Calculated properties

DFT-LDA run on monoclinic Cd2PbHgSTe3 (Pm) (remark: doubtful: it includes the strain energy of another functional's geometry) finished: formation energy referenced to the Pm phases of Cd3HgSTe3 and Pb3HgSTe3 = 26.36 meV/atom
HSE06 hybrid DFT run on monoclinic CdPb2HgSTe3 (Pm) (remark: doubtful: the cell and its end members may not have kept one structure) finished: formation energy referenced to the Pm phases of Cd3HgSTe3 and Pb3HgSTe3 = 24.80 meV/atom